DFT results

* SrSbO2Br (P21/m): HSE orientationally averaged effective hole mass (harmonic average) 1.014 m0
* Pt2B (P63/mmc): TPSS N(E) within ~0.4 eV of E_F 0.523 states/eV per atom
* Fe3CuBi4Te4 (Pm): HSE (remark: not the ground state) magnetic moment per atom 0.75 Bohr magnetons per atom
* ZrNiAuSi2 (I-4m2): LDA theoretical E_g 0.00 eV
* Ge2STe (Pm): r2SCAN+rVV10 formation energy -0.09 eV per atom
* NaAgCu2Zr2S6 (C2/m), 2 + 2 superlattice: GGA-PBEsol formation energy -1.04 eV per atom
* MgSnSbAs (Cc): HSE electron band mass 0.08 m0
* Pt4CoNi (P4/nmm), 2 + 2 superlattice: GGA-PBEsol crystal density 18.27 g cm⁻³, mean nearest-neighbor separation 2.595 angstrom, lattice parameter along the a axis 2.704 angstrom, cell parameter along the c axis 22.33 angstrom, average nearest-neighbor distance around Ni (CN = 12) 2.628 angstrom, average nearest-neighbor distance around Co (CN = 12) 2.634 angstrom
* TaSi2 (Pnma): HSE (remark: doubtful: it includes the strain energy of another functional's geometry) formation energy -0.43 eV per atom [observed: TaSi2 (P6222): formation enthalpy -119 kJ/mol (298 K)]
* Fe2CuCo2NiCd2 (P-4m2): GGA-PBEsol formation energy 0.23 eV per atom
* RbZnP (P63/mmc): HSEsol atomic volume 25.6 Å3/atom
* Sn2PbS2Te (Cmc21): r²SCAN crystal density 5.564 g cm⁻³, mean nearest-neighbor separation 2.735 angstrom, lattice parameter along the a axis 18.49 angstrom, unit-cell parameter b 6.476 angstrom, cell parameter along the c axis 6.343 angstrom, average nearest-neighbor distance around Te (CN = 6) 3.180 angstrom